Simulation summary

optB88-vdW//rev-vdW-DF2 run on the reaction SiH2Cl2* → SiH2Cl* + Cl* on Si-terminated C54-TiSi2(111) precovered with 3.7 N(CH3)2 per nm², 1.36 nm² cell (remark: not checked against measurements; an adsorbed state may be short-lived; it may split as it lands; the layer rearranges into a higher form than its reference, and a lower one may exist) finished: energy of reaction with all species adsorbed separately = -0.10 eV
r2SCAN+rVV10//rev-vdW-DF2 run on formation of Mo(NH₂)Cl₄* and H* from Mo(NH₃)Cl₄* on the Mo/N-terminated β-Mo₂N(001) slab (remark: this method puts whole depositions too far uphill; may include the slab's own magnetism) finished: energy of reaction with all species adsorbed separately = -0.13 eV
rev-vdW-DF2//r2SCAN+rVV10 run on clean (100) surface of TiN, reaction AlHMe2 → AlMe2* + H* (AlHMe2 = hydridodimethylaluminium), 1.16 nm² cell (remark: not checked against measurements; a structure isn't fully relaxed) finished: reaction energy from the separated reactants to the adsorbed products = -0.74 eV
rev-vdW-DF2//r2SCAN+rVV10 run on amorphous SiO2 with 4.1 OH per nm², reaction O-H* + Mo(PhEt)2 → O-Mo(PhEt)(PhEt·H)* (Mo(PhEt)2 = bis(ethylbenzene)molybdenum) at a full inhibitor layer of (dimethylamino)trimethylsilane (bound by SiMe3(NMe2) + H* → SiC3H9* + C2H7N; 2.8 per nm²), 1.45 nm² cell (remark: not checked against measurements; a spectator ligand has slipped on or left its metal; one patch of a glass that a learned potential made; the slab has a lower form) finished: reaction energy from the separated reactants to the adsorbed products = 2.70 eV